Computed values

| Compound | Space group | System | Theory | Result |
|---|---|---|---|---|
| LiTa3O8 | C2/c | Cl on O's site, site 8f at 0.15 0.05 0.06, in the growth that favours it most | r2SCAN with HSE06 band edges | formation energy (EF = Eg/2) -0.17 eV |
| Cu2ScO4 | I41/a | (110) surface, ending in O over Sc, from the bulk band edges | DFT-r2SCAN | electron affinity χ 5.65 eV |
| β-gallia | - | complex formed by the O self-interstitial and Al incorporated on the Ga sublattice (O_i–Al_Ga) | DFT-HSE06 | metastable (0/−) CTL above the VBM 3.58 eV; metastable (0/−) CTL below the CBM 0.60 eV; metastable (−/2−) CTL above the VBM 2.93 eV; metastable (−/2−) CTL below the CBM 1.25 eV |
| rhombohedral ordered Mg0.5Zn0.5Se | R3m, #160 | Zn-on-Se antisite (Zn_Se), site 3a at 0 0 0.13 | DD-RSH-CAM | (2+/+) CTL above the VBM 2.09 eV; (2+/+) CTL below the CBM 1.48 eV; (+/0) CTL above the VBM 2.47 eV; (+/0) CTL below the CBM 1.11 eV; (0/−) CTL above the VBM 3.13 eV; (0/−) CTL below the CBM 0.44 eV |